First-principles data

RPBE run on Cl on the Co site at the coincidence interface between B20 CoSi(001) and O-terminated α-quartz SiO2(0001), interfacial solute density of one atom per 1.54 nm², 8:7 surface cells in coincidence at 0°, SiO2 side strained by 2.9% and 1.8% (remark: not checked against measurements; an idealized interface, with no sites tried inside the SiO2; the partner has distorted; the host has moments that may be an artifact; the interface was relaxed in a higher electronic state; the solute relaxes over 1 Å off that site) finished: min E_seg vs. substitutional solute in bulk CoSi (E_seg < 0: segregation favored) = -6.51 eV
RPBE run on Al substituting for Si at the coincidence interface of B20 CoSi(001) with Ti-terminated TiN(111), one solute atom per 1.15 nm², matched at 6:15 surface cells, rotated by 0°, TiN strained by 1.5% and -2.4% (remark: not checked against measurements; an idealized interface, with no sites tried inside the TiN; the interface was relaxed in a higher electronic state) finished: min E_seg vs. substitutional solute in bulk CoSi (E_seg < 0: segregation favored) = -0.14 eV